First-principles data

When Ga- or In-site Mn at the In0.5Ga0.5P-on-GaAs(001) interface (sheet concentration of 1.56×10¹⁴ atoms/cm²) is calculated with r²SCAN, the bulk-to-interface segregation energy ΔE_seg (GaAs bulk reference) is -0.20 eV, the bulk-to-interface segregation energy ΔE_seg (In0.5Ga0.5P bulk reference) is -0.04 eV and the energy change on moving the impurity from the interior of GaAs to the interior of In0.5Ga0.5P is -0.16 eV.

We ran HSE06 + SOC on the GaP0.5625As0.4375/AlP0.25As0.75 interface on a (001) GaP0.5625As0.4375 substrate and found that its conduction band lineup (AlP0.25As0.75 measured from GaP0.5625As0.4375) is -0.537 eV, its valence band lineup (GaP0.5625As0.4375 measured from AlP0.25As0.75) is 0.374 eV, its calculated energy gap of GaP0.5625As0.4375 is 2.023 eV and its calculated energy gap of AlP0.25As0.75 is 1.860 eV.

When a film of crystalline Ir3Pt on amorphous HfSiO4, with 4.5 interfacial O atoms per nm² is calculated with r²SCAN (remark: a learned potential made the glass), the Φ_m of the separated electrode is 6.060 eV and the unrelaxed work of separation is 0.819 J m-2.

When an amorphous Ga0.7Al0.3O1.5/GaN stack is calculated with r²SCAN (remark: a learned potential made the glass), the dielectric layer mass density is 4.323 g/cm³ and the insulator ε_∞ is 3.113.

We ran r²SCAN on Ru on CdS(000-1) and found that its interfacial energy is 1.11 J m-2.

We ran r²SCAN+rVV10 on orthorhombic perovskite-type LaScO3(100) covered by Au(001) and found that its interfacial separation is 2.07 Å.

When an amorphous B0.5La0.5O0.91N0.39/GaN stack is calculated with r²SCAN with hybrid band edges (remark: a learned potential made the glass), the valence band offset (barrier for holes) is 0.059 eV.

We ran r²SCAN with HSE06 band edges on a film of VPt2 on InP(100) (remark: this method failed its lab check) and found that its n-type Schottky barrier is 0.44 eV and its p-type Schottky barrier is 0.90 eV.

We ran r²SCAN+rVV10 on orthorhombic Sr3GeO(010) with a hexagonal TaB2(10-12) overlayer (remark: this method failed a lab check: work of separation) and found that its ideal work of separation is 1.94 J m-2.

When PbI2 on Bi2Te2Se is calculated with r²SCAN+rVV10 with HSE06 band edges (remark: this method failed a lab check: barrier for holes), the valence band lineup (Bi2Te2Se measured from PbI2) is 1.118 eV.

When a film of Zr5Ge3 on F-terminated diamond(111) is calculated with r²SCAN, the interfacial energy is -3.97 J m-2.

When a film of Ti3Hf on amorphous Al2O3 is calculated with r²SCAN (remark: a learned potential made the glass; this method failed a lab check: effective work function on HfO₂), the effective work function of the metal on the dielectric is 3.685 eV.